hexagonal Ta2Nb3CN4 (No. 187), Zr-for-Nb substitution (site 2 of 2), sublattice concentration 1/12
functional: DFT (r2SCAN)
substitution energy E_sub: -0.18 eV

tetragonal titanium monosulfide (No. 109)
functional: DFT (r2SCAN)
formation energy: -1.67 eV atom⁻¹
lab value: TiS (hexagonal, P63/mmc): formation enthalpy -269 kJ/mol (298 K)

triclinic ordered GeS0.375Se0.625 (No. 1)
functional: PBE0
theoretical widest DOS gap near the Fermi level E_F: 2.214 eV
theoretical HOMO-LUMO energy gap ΔE_HL: 2.214 eV

triclinic AgSe2O5 (No. 2), neutral Se vacancy (site 2 of 2), 32-atom supercell
functional: TM
total magnetization of the cell: 0.000 μB
highest spin magnetic moment among all atomic sites: 0.350 μB